- GaRhZr4 (100) in I422, 9.9 Å film: GGA-PBEsol vacuum work function 3.46 eV
- NaGaO2 in I-42d, (110) surface, 5.5 Å film: SCAN conduction band minimum below the vacuum level 2.91 eV
- AuInMg in F-43m, Ag(In), 1 in 16: OFR2 (remark: doubtful: it includes the strain energy of another functional's geometry) substitution energy E_sub 0.69 eV
- ordered In0.5Ga0.5P (11-20) in P3m1, 8.0 Å film: vdW-DF-cx ionisation energy 5.32 eV
- Ni6PdPt2 (100) in P42/mnm, 15.3 Å film: EAM (force field) surface energy γ 2.47 J m-2
- BaO3Os in Pm-3m: HSE06 density of states within about 0.4 eV of the Fermi energy 0.158 states/eV per atom, spin polarization near the Fermi level -98.87 %, maximum local spin moment 1.152 Bohr magnetons
- Cd5S2Se2Te (010) in Cm, 6.4 Å film: SCAN+rVV10 (remark: doubtful: it includes the strain energy of another functional's geometry) surface energy γ 0.47 J m-2
- As2Ga3InN2 in Pm, neutral As(i), 32-atom cell, from the pure elements: LDA (remark: doubtful: it includes the strain energy of another functional's geometry) defect formation energy 1.13 eV
- FeNi6Pd2 (100) in C2/m, 10.2 Å film: MS-PBEl net magnetization 0.93 μB per atom
- Au2Mg4Sn in R-3m, In(Sn), 1 in 4: r²SCAN unit cell dimension a 4.641 Å, cell length c 23.34 Å, ⟨dNN⟩ (dopant site, 14-fold coordination) 3.141 Å, volume change per atom -0.590 %
- ordered Hf0.2Zr0.8Zn in P4/mmm: r²SCAN computed electronic gap between occupied and empty levels 0.000 eV
- Ag6CoCu6Ru3 in Pm: GGA-PBEsol mass density 10.50 g/cm3, nearest-neighbor distance averaged over all atoms 2.630 Å, unit cell dimension a 4.662 Å, lattice constant b 2.675 Å, cell length c 17.70 Å, ∠(a, c) of the conventional cell 95.10 °
- Al2MgPt4Y, (11-20) slab, about 9 Å thick (on the ordered crystal's own axes), with Li for the outermost Mg: r²SCAN density of states within about 0.2 eV of the Fermi energy 0.439 states/eV per atom
- Al5Cu7Zr in Cm, neutral V(Cu) (site 2 of 3), 26-atom cell: HSE06 density of states within about 0.4 eV of the Fermi energy 0.266 states/eV per atom
- scandium dioxide (010) in C2/m, 8.4 Å film: GW (G₀W₀@PBE) computed minimum vertical band gap 4.808 eV
- LaRhGa3 in I4mm, neutral La-on-Ga antisite (5-fold site), 25-atom cell: r²SCAN density of states within about 0.4 eV of the Fermi energy 0.524 states/eV per atom
- Co2MnSi in P4/mmm, neutral V(Si), 32-atom cell: r²SCAN (remark: doubtful: the average over energy may be far from the value at the Fermi level itself, and can even change the other way) spin polarization near the Fermi level 44.48 %
- ordered CdSe0.75S0.25 in P-43m: r²SCAN CdS–CdSe mixing energy (F-43m endmembers as reference) 4.026 meV atom⁻¹
- CsCl-type AlOs (110), 10.6 Å film: r2SCAN+rVV10 density of states within about 0.2 eV of the Fermi energy 0.857 states/eV per atom
- HfMg3N6Ti2 in C2/m: WC direction-averaged hole mass mh (harmonic mean) 0.417 m_e
- AgLa2Pt3Sn4 in P-4m2, Bi(Sn) (site 2 of 3), 1 in 16: GGA-PBEsol substitution energy E_sub 0.90 eV
- As4Pd2Sr in I4/mmm: r2SCAN+SOC cell volume per atom 23.1 Å3/atom
- ZnCd3Hg6S4Te6 in Pm: r²SCAN average distance between Cd and its 4 nearest neighbours 2.660 Å, average distance between Zn and its 4 nearest neighbours 2.576 Å
- Rb3PtH5 in P4/mbm, Ga substituting for Pt, 1 in 4: GGA-PBEsol (remark: doubtful: two programs disagree under PBEsol) substitution energy E_sub 2.22 eV